Formula	Space group	Theory	Result	experiment
Hf2Zn3	Cmcm	r2SCAN meta-GGA	density 10.69 g/cm³; energy above competing phases 22 meV/atom; cohesive energy 3.68 eV/atom; states at Fermi level 0.63 per eV per atom	-
Na2FeF5	C2/c	r²SCAN+U	density 3.08 g/cm³; energy above competing phases 11 meV/atom	-
AgTaWO6	R3	r²SCAN+rVV10	density 8.24 g/cm³; energy above competing phases 28 meV/atom; cohesive energy 6.36 eV/atom	-
1T-VCl2	-	r²SCAN+rVV10	density 3.20 g/cm³; energy above competing phases -191 meV/atom; cohesive energy 4.29 eV/atom	density 3.09 g/cm³ (293 K), cohesive energy 3.98 eV per atom (heats of formation)
Bi3TaO7	P-1	r²SCAN+rVV10	density 8.87 g/cm³; energy above competing phases 76 meV/atom; cohesive energy 5.16 eV/atom	Bi3TaO7 (phase not stated): density 9.327 g/cm³ (from XRD lattice parameters)
GeSe2	Fdd2	r²SCAN+rVV10	density 4.38 g/cm³; energy above competing phases 11 meV/atom; cohesive energy 3.44 eV/atom	GeSe2 (orthorhombic): density 4.345 g/cm³; GeSe2 (phase not stated): cohesive energy 3.14 eV per atom (heats of formation)
pseudobrookite-type CoTi2O5	-	r²SCAN+U	density 4.24 g/cm³; energy above competing phases -5 meV/atom	-
Sc5Si2Bi2	Cmce	r2SCAN meta-GGA	density 5.79 g/cm³; energy above competing phases -15 meV/atom; cohesive energy 4.63 eV/atom; states at Fermi level 0.57 per eV per atom	-